Calculated properties

DFT-PBEsol gives Zn₃Hg₃Se₅Te in No. 156 a bulk modulus K of 54 GPa.
DFT-PBEsol predicts that PtSi in No. 221 (cell parameters taken from RuSi) (remark: without LO-TO splitting) has a highest Γ-point phonon frequency of 239 cm-1.
DFT-r2SCAN gives CaPdSb₂O₆ in No. 146 a formation enthalpy of -1.39 eV atom⁻¹.
PET-OMAD-S (machine-learned potential) gives InGaS2 in Pmn21 a Voigt–Reuss–Hill shear modulus of 22.28 GPa, a Hill Young's modulus E_H of 54.06 GPa, a highest Gamma-point phonon wavenumber of the calculated cell of 355.2 cm-1, a formation energy referenced to the Pnnm phases of InS and GaS of 9.929 meV atom⁻¹, a ν_H of 0.213 and a polycrystalline P-wave velocity of 3.566 km/s.
DFT-r2SCAN gives V₅Mg in No. 65 (cell parameters taken from V₅Al) a near-Fermi-level density of states (DOS, window half-width ≈ 0.2 eV) of 1.013 states/eV per atom.
DFT-PBEsol gives KN₃ in No. 123 a hole effective mass (harmonic mean over directions) of 1.961 m₀, a C11 of 39.72 GPa, a C12 of 5.16 GPa, a C13 of 10.55 GPa and a C33 of 92.54 GPa.
PBEsol+D3(BJ) gives KLi₂As in No. 59 an average volume per atom of 21.1 Å³ per atom.
revTPSS predicts that CaGeP₂O₈ in No. 12 has a theoretical minimum direct band gap of 4.703 eV.
HISS predicts that ordered In₀.₅Al₀.₂₅Ga₀.₂₅Te in No. 121 has an average volume per atom of 30.8 Å³ per atom.
DFT-r2SCAN gives Nb₂TaMo₃ in No. 35 an average volume per atom of 16.7 Å³ per atom.
DFT-PBEsol gives Rb₂HfClBr₅ in No. 107 a formation enthalpy of -1.82 eV atom⁻¹.
DFT-PBEsol predicts that Sc₆Zn₂CO in No. 225 has a Θ_D (elastic) of 535.6 K.
DFT-PBEsol gives TaW₂Nb₂ in No. 139 (remark: without LO-TO splitting) a highest Γ-point phonon frequency of 235 cm-1.
PET-OMat-S (machine-learned potential) predicts that BeCd₃S₄ in No. 121 has an average volume per atom of 22.6 Å³ per atom.
DFT-r2SCAN gives LiCaP in No. 187 an average volume per atom of 19.9 Å³ per atom.
DFT-PBEsol gives In2GaNAs2 in Imm2 (remark: without LO-TO splitting) a highest Γ-point phonon frequency of 494 cm-1.